{"formula": "copper metavanadate (CuV2O6)", "sg": "P-1, No. 2", "xc": "HSE06", "theoretical Eg [eV]": 3.5}
{"formula": "delta-MoN", "sg": "P63mc", "case": "(20-21) surface", "xc": "PBEsol", "γ_surf [J/m2]": 2.5}
{"formula": "cadmium(II) sulfide (CdS)", "sg": "P63/mmc, No. 194", "xc": "r2SCAN", "density ρ [g/cm^3]": 4.96, "cohesive energy Ec [eV per atom]": 2.74, "measured": "CdS (P63mc): cohesive energy = 538 kJ/mol (heats of formation); CdS (phase not stated): density = 4.82 g/cm³ (single crystal, hexagonal, class 6mm)"}
{"formula": "Ta3CsTe3", "sg": "P21/m, No. 11", "xc": "r²SCAN+rVV10", "density ρ [g/cm^3]": 8.18, "decomposition energy (negative if stable) [meV atom⁻¹]": 16, "cohesive energy Ec [eV per atom]": 5.32, "Fermi-level density of states [per eV per atom]": 0.50}